DFT results

r2SCAN+rVV10 gives a-Ge45S55 (remark: a learned potential made the glass) a site-averaged Ge Born charge of 2.33 e and a site-averaged S Born charge of -1.90 e.
r2SCAN+rVV10 predicts that amorphous SiON (38.9 at.% Si, 27.5 at.% O and 33.6 at.% N) (remark: a learned potential made the glass) has a site-averaged N Born charge of -2.25 e, a site-averaged O Born charge of -1.89 e and a site-averaged Si Born charge of 3.27 e.
r2SCAN+rVV10 gives amorphous 69.3SiO2–19.6Y2O3–11.1Al2O3 (mol%) (remark: a learned potential made the glass) a site-averaged Al Born charge of 2.74 e, a site-averaged O Born charge of -1.85 e, a site-averaged Si Born charge of 3.21 e and a site-averaged Y Born charge of 3.58 e.
r2SCAN+rVV10 gives amorphous 61Bi2O3–39Ta2O5 (mol%) (remark: a learned potential made the glass) a site-averaged Bi Born charge of 4.25 e, a site-averaged O Born charge of -2.62 e and a site-averaged Ta Born charge of 5.98 e.
r2SCAN+rVV10 gives amorphous Ta61Zr39 oxide (remark: a learned potential made the glass) a site-averaged O Born charge of -2.50 e, a site-averaged Ta Born charge of 5.99 e and a site-averaged Zr Born charge of 5.37 e.
r2SCAN+rVV10 gives amorphous Ge32As20Se28Te20 (remark: a learned potential made the glass) a site-averaged As Born charge of 0.31 e, a site-averaged Ge Born charge of 2.02 e, a site-averaged Se Born charge of -1.76 e and a site-averaged Te Born charge of -1.17 e.
r2SCAN+rVV10 predicts that amorphous Si64B26La10 oxide (remark: a learned potential made the glass) has a site-averaged B Born charge of 2.26 e, a site-averaged La Born charge of 3.78 e, a site-averaged O Born charge of -1.66 e and a site-averaged Si Born charge of 3.25 e.
r2SCAN+rVV10 predicts that amorphous In19Sb19Ge13Se49 (remark: a learned potential made the glass) has a site-averaged Ge Born charge of 2.10 e, a site-averaged In Born charge of 3.12 e, a site-averaged Sb Born charge of 1.50 e and a site-averaged Se Born charge of -2.33 e.
r2SCAN+rVV10 predicts that amorphous Ge16Se57S27 (remark: a learned potential made the glass) has a site-averaged Ge Born charge of 2.44 e, a site-averaged S Born charge of -0.87 e and a site-averaged Se Born charge of -0.28 e.
r2SCAN+rVV10 gives amorphous 57.1ZnO–16.1In2O3–18.6SnO2–8.1Ga2O3 (mol%) (remark: a learned potential made the glass) a site-averaged Ga Born charge of 2.96 e, a site-averaged In Born charge of 3.26 e, a site-averaged O Born charge of -2.10 e, a site-averaged Sn Born charge of 3.95 e and a site-averaged Zn Born charge of 2.15 e.
r2SCAN+rVV10 gives a-Ge38As19Se43 (remark: a learned potential made the glass) a site-averaged As Born charge of -0.10 e, a site-averaged Ge Born charge of 2.00 e and a site-averaged Se Born charge of -1.70 e.
r2SCAN+rVV10 predicts that a-Si45As25Se30 (remark: a learned potential made the glass) has a site-averaged As Born charge of -0.65 e, a site-averaged Se Born charge of -1.45 e and a site-averaged Si Born charge of 1.32 e.